DFT results

bond-breaking step (CH3)2NNH2* → N(CH3)2* + NH2* on Mo(110) with a pre-adsorbed (Cp) layer of 2.3 nm⁻², A = 1.75 nm² by harmonic transition-state theory on RPBE//rev-vdW-DF2 (remark: any barrier to entering the layer is left out; may be too fast, as any rise to the separated fragments isn't counted) -> log10 γ (reaction probability per gas-phase collision with the surface, no blocking by the layer, 300 °C) -11.4